According to SevenNet-l3i5 (machine-learned potential), Hg2Zn3Se2STe2 (P1) (Cm order with 54% unlike pairs) has an energy relative to the Cm order with 46% unlike pairs of 0.814 meV/atom.

According to B1WC, PbMg3SrN4 (P1) (P1 chemical order, 46% hetero-pairs) (remark: doubtful: it includes the strain energy of another functional's geometry) has an energy relative to the Cm order with 46% unlike pairs of 8.321 meV/atom.

At the LDA level, Pt2S2SeTe (P1) (P1 chemical order, 58% hetero-pairs) (remark: doubtful: it includes the strain energy of another functional's geometry) shows an energy relative to the Cm order with 46% unlike pairs of -2.326 meV/atom.

According to r²SCAN, Mg2CuInSe4 (P1) (P1 order with 50% unlike pairs) has an energy relative to the Cm order with 46% unlike pairs of 9.600 meV/atom.